First-principles data

crystal & symmetry & system & functional & remark & result \\
\hline
amorphous InGaZnO₄ surface carrying 6.9 × 10¹⁴ OH/cm² & - & band of the bend of OH bonded to two Zn (one mode per cell) at the reacting site before the step O-HfCl3* + H2O → O-HfCl2(OH)* + HCl (earlier: HfCl4 binds at O-H and loses Cl as HCl), 1.2 nm² supercell & r²SCAN+rVV10 & such values missed their lab check in r2SCAN+rVV10; one small patch, and a learned potential made the glass; other bonds also changed, which the equation doesn't show & harmonic wavenumber 802 cm-1; harmonic wavenumber with D in place of H 596 cm-1 \\
wurtzite GaN & P63mc & Sc on Ga's site next to interstitial F, charge 0, spin 1/2, about Cs symmetry, nucleus: Ga with 4 N at 1.89 to 1.96 Å, 1.89 Å from the atom with the most spin & PBEsol on HSE06 geometries & this charge is never the stable one; the isotropic part lacks core polarization & isotropic ⁶⁹Ga hyperfine coupling a -84.5 MHz; axial ⁶⁹Ga hyperfine coupling b (A∥ = a + 2b) 2.60 MHz \\
hydroxylated (-111) surface of monoclinic HfO₂ with 2.3 terminal and 2.3 bridging OH groups per nm² & - & Ge atom (bonded to 4 Cl, and to 2 O of the surface) of intact adsorbed GeCl4, coverage = 0.76/nm2 & r²SCAN ΔSCF on r²SCAN+rVV10 geometries & its lab check passed, but had no case like this; a 3p hole stands in for the 3d one; at best metastable, as a reacted form is lower & core-level Ge 3d5/2 binding energy (from the vacuum level of the adsorbate-free surface, calibrated to one measured line) 36.85 eV \\
an NbOI2-type monolayer of HfOCl2 & - & in a form with no polar shift, on the polar form's lattice & DFT-r2SCAN & not checked against measurements; it has no polar well & energy relative to the polar form 0.0 meV per 8-atom cell \\
Ru(10-10) with a terrace F coverage of 1.1 nm⁻² & - & etch step *RuF4 + *F → RuF5(g) (the Ru is an adatom, and takes F from the terrace), surface unit cell of 0.92 nm² & RPBE//r²SCAN+rVV10 & not checked against measurements; its electronic state is in doubt; other bonds change too; r2SCAN+rVV10's magnetism here may be an artefact; the open-shell product is less sure & reaction energy (to the separated products) 4.29 eV; desorption energy of the gaseous product 4.25 eV; desorption energy of the gaseous product (from its lowest adsorbed form found) 4.11 eV \\
non-crystalline SiO₂ with OH, rearranged, then with added HF at an areal density of 4.1 nm⁻² & - & recoil ejection of H2O from the surface, single trajectory, 1.048 eV kick to the whole H₂O along the outward normal, not covalently bound, H topmost, 1.45 nm² surface cell at 0 K & r²SCAN molecular dynamics & may be off, as the trajectory didn't conserve energy well; a learned potential made the glass & greatest force pulling the H2O back 0.36 eV/Å; rise of the H2O at the greatest force 0.72 Å; angle of its flight from the normal (as the H2O comes clear) 28 degrees; kinetic energy of its lateral motion (as the H2O comes clear) 0.08 eV; kinetic energy of its rotation and vibration (as the H2O comes clear) 0.00 eV; kinetic energy of the slab (as the H2O comes clear) 0.08 eV \\
zirconium monocarbide (ZrC) & Fm-3m & solute Ir atoms, Δμi ≤ 0 and vacancy E_f ≥ 0 as the only bounds on the rich limits, no limits from other compounds & optB86b-vdW on r²SCAN geometries & the same calculation in r2SCAN missed its lab check; this route is in doubt & equilibrium activation energy of diffusion by Zr vacancies, from its most stable site (Zr-rich) 10.86 eV; equilibrium activation energy of diffusion by Zr vacancies, from its most stable site (C-rich) 9.67 eV \\
otherwise clean Si(111)-2×2 with adatoms & - & reaction F* + H* → HF(g) (recombinative desorption) at an adatom and the nearest rest atom (Si-F and Ge-H), surface cell area 1.54 nm² & r²SCAN+rVV10 & - & zero-point correction to the activation barrier -0.11 eV; zero-point correction to the reaction energy (to the separated products) -0.04 eV \\
iridium dioxide (IrO₂) & P4₂/mnm & Cr_Ir & DFT-r2SCAN & not checked against measurements & solution energy (against bulk Cr and bulk Ir) -3.84 eV \\
rutile germanium oxide & P4₂/mnm & Mn_Ge, net spin moment: 3 μB for charge 0, 4 μB for charge -1 & HISS + one-dimensional multiphonon theory with HSE06 coupling & other routes probably dominate; such values missed their lab check badly, and real capture can be far faster & direct multiphonon capture cross-section at 300 K (hole capture at charge -1) 5.7e-24 cm² \\
unpassivated Ti(0001) surface & - & reaction WCl5 → WCl4* + Cl* (dissociative adsorption), surface cell area 1.19 nm² & rev-vdW-DF2//r²SCAN+rVV10 & not checked against measurements; its electronic state is in doubt; may bind too weakly, as it quenches the slab's magnetism in r2SCAN+rVV10; r2SCAN+rVV10's magnetism here may be an artefact & adsorption energy before reaction (negative if bound) -8.14 eV \\
amorphous mixed oxide of indium, gallium and zinc in the atomic proportions 3:2:1 & - & hydroxyl's O at interstitial H (charge +1) & r²SCAN with a full core hole & such values missed their lab check; a learned potential made the glass; some sites include a lasting rearrangement of the glass & onset of the O K-edge absorption (where the cross-section reaches 0.25 Mb, with 1 eV broadening, calibrated to ZnO's measured peak, mean over 32 sites) 533.47 eV; onset of the O K-edge absorption (where the cross-section reaches 0.25 Mb, with 1 eV broadening, calibrated to ZnO's measured peak, lowest of 32 sites) 532.47 eV; onset of the O K-edge absorption (where the cross-section reaches 0.25 Mb, with 1 eV broadening, calibrated to ZnO's measured peak, highest of 32 sites) 534.13 eV; scatter (1σ) of the onset of the O K-edge absorption (over 32 sites) 0.35 eV; onset of the O K-edge absorption (where the cross-section reaches 0.25 Mb, with 1 eV broadening, calibrated to ZnO's measured peak, mean over the 3 sites where it's bonded to 1 Ga and 1 Zn) 533.71 eV; onset of the O K-edge absorption (where the cross-section reaches 0.25 Mb, with 1 eV broadening, calibrated to ZnO's measured peak, mean over the 4 sites where it's bonded to 2 In) 533.09 eV \\
ordered In₀.₂₅Al₀.₇₅P & P-43m & Clᵢ, ordered structure, atoms exchanged with the bulk elements & DFT-HSE06 & a lower state may be missing; not checked against measurements & formation energy with Fermi level in mid gap 1.89 eV; most stable charge with Fermi level in mid gap 1 e; formation energy with Fermi level at valence band top (charge +1) 0.69 eV; formation energy with Fermi level at valence band top (charge -1) 3.43 eV \\
zinc-blende GaAs & F-43m & N on As's site next to interstitial H, charge 0, C3v symmetry, local vibrational mode: the 4th highest of 4 & DFT-r2SCAN & - & harmonic wavenumber 406 cm-1; harmonic wavenumber (D in place of the defect's H) 394 cm-1; harmonic wavenumber (¹⁵N in place of ¹⁴N at the defect's N) 394 cm-1 \\
atomic fluorine on Mo(100) & - & lowest-energy site at a coverage of 1.3 F/nm² & r²SCAN+rVV10 on rescaled rev-vdW-DF2 geometries & the same calculation in rev-vdW-DF2 missed its lab check on pure metals & adsorption energy (F taken from gaseous HF minus ½ H2, negative if exothermic) -1.86 eV \\
sinoite (disilicon dinitride oxide) & - & N_O-B_Si complex, charge 0, spin 1, about C1 symmetry, nucleus: Si with 4 N at 1.70 to 1.80 Å, 1.8 Å from the atom with the most spin & r²SCAN on HSE06 geometries & - & net spin on the atom (in its Voronoi cell) -0.002 electrons \\
β-gallia & C2/m & Si_Ga-Fe_Ga complex, charge +1, spin 5/2, on the Ga site with 4 O at a mean 1.84 Å and the Ga site with 6 O at a mean 2.00 Å, about Cs symmetry, nucleus: O with 1 Si at 1.65 Å and 1 Fe at 2.10 Å, 2.1 Å from the atom with the most spin & DFT-HSE06 & - & principal ¹⁷O hyperfine value (smallest in size) -7.17 MHz; principal ¹⁷O hyperfine value (middle in size) -7.48 MHz; principal ¹⁷O hyperfine value (largest in size) -14.6 MHz; core-polarization part of the isotropic ¹⁷O hyperfine coupling 1.63 MHz \\
bare anatase-phase TiO₂ (101) substrate & - & surface Ti atom (bonded to 4 O, and to N of the adsorbate; 0.9 Å below the adsorbate-free surface's top heavy atom) beside the adsorbed product of the step Hf(NMe2)3* → Hf(NMe2)2* + NMe2* (earlier: Hf(NMe2)4 dissociates at its bond to NMe2), coverage = 0.86/nm2 & r²SCAN+rVV10 & the product may have lower forms & shortest bond length Ti-O 1.86 Å; longest bond length Ti-O 2.02 Å; bond length Ti-N (to the adsorbate) 1.91 Å \\
amorphous mixed oxide of indium, gallium and zinc in the atomic proportions 1:4:1 & - & O atom (bonded to 1 In, 1 Ga and 1 Zn; 3.33 Å from the defect) at an O vacancy holding one H (charge +1; as H on metal; the missing O was bonded to 1 In and 2 Ga; nearest metals Ga at 2.1 Å, In at 2.5 Å, Ga at 2.6 Å, Ga at 3.2 Å and Ga at 3.4 Å) & LAK on r²SCAN geometries & such values missed their lab check; a learned potential made the glass & quadrupole coupling C_Q of ¹⁷O -3.82 MHz \\
amorphous Ga-Zn mixed oxide with a molar Ga-to-Zn ratio of 1:2 & - & Zn atom (bonded to 4 O; 2.68 Å from the defect) at interstitial H (charge +1; as a hydroxyl; nearest metals Ga at 2.2 Å, Ga at 2.4 Å, Zn at 2.5 Å, Zn at 2.7 Å and Zn at 2.9 Å) & DFT-r2SCAN & not checked against measurements; a learned potential made the glass; without the cell's charged background, about 0.2 eV higher per unit of positive charge; with the core hole its sign may differ & initial-state Zn 1s binding-energy shift (relative to its element's mean in the defect-free film) 0.14 eV; initial-state Zn 1s binding-energy shift (relative to the same atom without the defect) 0.41 eV \\
aluminium nitride (AlN) & - & Mg_Al-Mg_Al complex, most stable configuration of each charge state & DFT-r2SCAN & not checked against measurements & relaxation volume (charge +1, Fermi level at the valence band top) 10.1 Å³; relaxation volume (charge +1, Fermi level at the conduction band bottom) 16.9 Å³; slope of the formation energy with tensile biaxial strain in the (001) plane (charge +1, Fermi level at the valence band top) -226 meV/%; slope of the formation energy with tensile strain under uniaxial stress along [100] (charge +1, Fermi level at the valence band top, minimum over orientations) -87 meV/%; slope of the formation energy with tensile strain under uniaxial stress along [100] (charge +1, Fermi level at the valence band top, maximum over orientations) -67 meV/% \\
reaction Cu(P(CH3)3)Cp(g) + 1/2 CH3CH2OH(g) → Cu(s) + CpH(g) + P(CH3)3(g) + 1/2 CH3CHO(g) & - & - & ωB97M-V with measured sublimation enthalpies & this method missed its lab check & reaction enthalpy at 298 K 0.13 eV \\
ZrO₂:(V,N) in the polar Pca2₁ phase, 6.25% cation-site V and 3.12% anion-site N & - & 0 GPa, Zr₃₀V₂O₆₂N₂ quasirandom supercell, single configuration & r²SCAN+rVV10 & not checked against measurements & lattice constant a 5.287 Å; lattice constant b 5.044 Å; lattice constant c 5.073 Å \\
corundum (aluminium oxide) & - & Tc_Al, net spin moment: 1 μB for charge +3, 2 μB for charge +2 & DFT-r2SCAN & one charge would lose its carrier to a band; such barriers missed their lab check, and real ones can be far lower & classical capture barrier from the configuration-coordinate curves (hole capture at charge +2) 0.31 eV \\